Computed values

Calculations on Ag<sub>6</sub>Ga<sub>2</sub>Zn<sub>3</sub> (P-1, No. 2) with r²SCAN yield a volume of 16.4 Å³/atom.